Calculated properties

KLiTe (P4/nmm) by r2SCANh → computed band gap 3.73 eV